Simulation summary

PBEsol predicts that the band of the bend of OH bonded to Si (mixed with the Si-O stretch of OH bonded to Si; motion of the slab's own bonds; one mode per cell) at the reacting site after the step O-HfCl3* + H → O-HfCl2* + HCl (earlier: HfCl4 binds at O-H and loses Cl as HCl) on α-cristobalite SiO₂(101) surface with 4.9 single silanol groups per nm² (supercell cross-section 1.6 nm²) (remark: not checked against measurements; the product may have lower forms) has an IR intensity per cell with the field normal to the surface of 7.1 km/mol.
PBEsol gives the band of the in-plane vibration of H bonded to three Rh (the lower in wavenumber of 2 such; one mode per cell) at the reacting site after the step SiH2Cl* → SiH2* + Cl* (earlier: SiH2Cl2 dissociates at its bond to Cl) on Rh(111) with no preadsorbed species (supercell cross-section 1.0 nm²) (remark: not checked against measurements; the product may have lower forms) an IR intensity per cell with the field normal to the surface of 0.1 km/mol.
PBEsol gives the band of the rock of CH3 bonded to Si (the 2nd highest in wavenumber of 3 such; one mode per cell) at the reacting site before the step O-H* + O-SiMe2(NMe2)* → (O)2SiMe2* + HNMe2 (earlier: SiMe2(NMe2)2 binds at O-H and loses NMe2 as HNMe2) on a-InGaZnO₄ (6.9 OH/nm²) (supercell cross-section 1.2 nm²) (remark: not checked against measurements; one small patch, and a learned potential made the glass; rough, from few k-points) a sum of the two in-plane components of the infrared intensity per cell of 3.3 km/mol.
rev-vdW-DF2 predicts that the band of the Si-N stretch of NH2 bonded to Si (2 modes per cell) at the reacting site after the step N-H* + Hf(NMe2)4 → N-Hf(NMe2)3* + HNMe2 on (10-10) face of beta-Si₃N₄ carrying 4.5 NH₂ sites and 4.5 NH sites per nm² (supercell cross-section 1.3 nm²) (remark: not checked against measurements; the product may have lower forms) has an IR intensity per cell with the field normal to the surface of 28 km/mol.
r²SCAN+rVV10 gives the band of the umbrella of CH3 bonded to N (3 modes per cell) at the reacting site after the step N-H* + Hf(NEtMe)4 → N-Hf(NEtMe)3* + HNEtMe on (2×1)-reconstructed Si(100) surface with each dimer capped by one NH₂ and one H and all NH₂ on the same side of the row (supercell cross-section 1.2 nm²) (remark: not checked against measurements; the product may have lower forms) an IR intensity per cell with the field normal to the surface of 1.0 km/mol.
rev-vdW-DF2 gives the band of the C-H stretch of CH3 bonded to N (the 3rd highest in wavenumber of 3 such; 6 modes per cell) at the reacting site after the step O-H* + Hf(NMe2)4 → O-Hf(NMe2)3* + HNMe2 on MgO(111) covered with bridging OH at 13.1 per square nanometre (supercell cross-section 0.9 nm²) (remark: not checked against measurements; the product may have lower forms) an IR intensity per cell with the field normal to the surface of 10 km/mol.
r²SCAN+rVV10 predicts that the band of the symmetric C-H stretch of CH3 bonded to N (6 modes per cell) at the reacting site after the step O-H* + Hf(NMe2)4 → O-Hf(NMe2)3* + HNMe2 on 4H-SiC(0001), with one OH on each top Si atom (1.0 nm² cell) (remark: not checked against measurements; an idealized termination; the product may have lower forms) has an IR intensity per cell with the field normal to the surface of 87 km/mol.
r²SCAN+rVV10 predicts that the band of the rock of CH3 bonded to three Mo (the lower in wavenumber of 2 such; one mode per cell) at the reacting site after the step OMe* → O* + CH3* (earlier: OMe is adsorbed alone) on Mo(110) with no preadsorbed species (supercell cross-section 1.1 nm²) (remark: not checked against measurements; the product may have lower forms) has an IR intensity per cell with the field normal to the surface of 0.1 km/mol.
r²SCAN+rVV10 predicts that the band of the antisymmetric Si-C stretch of CH3 bonded to Si (one mode per cell) at the reacting site after the step SiMe3* → SiMe2* + Me* (earlier: SiMe3(NMe2) dissociates at its bond to NMe2) on Al(111) with no preadsorbed species (supercell cross-section 1.1 nm²) (remark: not checked against measurements; the product may have lower forms) has an IR intensity per cell with the field normal to the surface of 0.2 km/mol.
PBEsol predicts that the band of the O-H stretch of OH bonded to Hf (one mode per cell) at the reacting site before the step O-H* + Si(nPr)Cl3 → O-Si(nPr)Cl2* + HCl on hydroxylated monoclinic HfO2(-111), with 2.3 terminal OH and 2.3 bridging OH per nm² (1.3 nm² cell) (remark: not checked against measurements; rough, from few k-points) has a sum of the two in-plane components of the infrared intensity per cell of 9.9 km/mol.
rev-vdW-DF2 predicts that the band of the C-H stretch of CH bonded to two C and W (mixed with the C-H stretch of CH bonded to two C and two W; 2 modes per cell) at the reacting site after the step RuCp2 → Ru(C5H5)* + C5H5* on W(110) with no preadsorbed species (supercell cross-section 1.1 nm²) (remark: not checked against measurements; the product may have lower forms) has an IR intensity per cell with the field normal to the surface of 1.3 km/mol.
PBEsol gives the band of the antisymmetric C-H stretch of CH3 bonded to Si (6 modes per cell) at the reacting site after the step O-H* + SiMe3(NMe2) → O-SiMe3* + HNMe2 on hydroxyl-bearing (111) face of Y₂O₃ (bixbyite structure) with 3.1 OH per nm² in bridging sites (supercell cross-section 1.9 nm²) (remark: not checked against measurements; the product may have lower forms) an IR intensity per cell with the field normal to the surface of 21 km/mol.
rev-vdW-DF2 gives the band of the symmetric Si-H stretch of SiH3 bonded to Ge (one mode per cell) at the reacting site after the step SiH4(g) → SiH3* + H* (at the two atoms of one dimer (bare Ge and bare Ge)) on otherwise Cl-passivated Ge(001)-(2×1) surface (supercell cross-section 2.6 nm²) (remark: not checked against measurements; the product may have lower forms) an IR intensity per cell with the field normal to the surface of 9.0 km/mol.
r²SCAN+rVV10 predicts that the band of the rock of CH3 bonded to N (mixed with the antisymmetric N-C stretch of CH3 bonded to N; the 3rd highest in wavenumber of 3 such; one mode per cell) at the reacting site after the step SiMe3(NMe2) → SiMe3* + NMe2* on bare Ag(111) (1.2 nm² cell) (remark: not checked against measurements; the product may have lower forms) has an IR intensity per cell with the field normal to the surface of 0.0 km/mol.
PBEsol predicts that the band of the antisymmetric deformation of CH3 bonded to O (2 modes per cell) at the reacting site after the step MeOH → OMe* + H* (MeOH dissociates at a bond to H) on Ru(0001), with a quarter layer of O in hcp hollows (2×2) (1.0 nm² cell) (remark: not checked against measurements; the product may have lower forms) has an IR intensity per cell with the field normal to the surface of 0.0 km/mol.
rev-vdW-DF2 gives the band of the rock of CH3 bonded to N (the highest in wavenumber of 3 such; 3 modes per cell) at the reacting site after the step O-H* + Hf(NMe2)4 → O-Hf(NMe2)3* + HNMe2 on AlN(10-10) fully covered with Al–OH and N–H groups (one adsorbate per top-layer Al or N) (supercell cross-section 0.9 nm²) (remark: not checked against measurements; the product may have lower forms) an IR intensity per cell with the field normal to the surface of 13 km/mol.
rev-vdW-DF2 predicts that the band of the O-H stretch of hydrogen-bonded OH bonded to two Al (the 2nd highest in wavenumber of 4 such; one mode per cell) at the reacting site after the step O-H* + (O)2HfCl2* → (O)3HfCl* + HCl (earlier: HfCl4 binds at O-H and loses Cl as HCl, then the grafted group loses Cl as HCl to another O-H) on hydroxylated α-Al₂O₃(0001) with a bridging OH density of 15.3 nm⁻² (supercell cross-section 1.4 nm²) (remark: not checked against measurements; the product may have lower forms) has an IR intensity per cell with the field normal to the surface of 0.5 km/mol.
PBEsol gives the band of the umbrella of CH3 bonded to N (6 modes per cell) at the reacting site after the step O-H* + Hf(NMe2)4 → O-Hf(NMe2)3* + HNMe2 on Si₀.₅Ge₀.₅(100) bearing OH at the Si end and H at the Ge end of each dimer, zigzagging along the dimer row (supercell cross-section 1.2 nm²) (remark: not checked against measurements; one random arrangement of the alloy; the product may have lower forms) an IR intensity per cell with the field normal to the surface of 2.6 km/mol.
rev-vdW-DF2 gives the band of the symmetric Ta-C stretch of CH bonded to two C and two Ta (the lower in wavenumber of 2 such; 2 modes per cell) at the reacting site after the step RuCp2 → Ru(C5H5)* + C5H5* on Ta(110) with no preadsorbed species (supercell cross-section 1.2 nm²) (remark: not checked against measurements; the product may have lower forms) an IR intensity per cell with the field normal to the surface of 0.0 km/mol.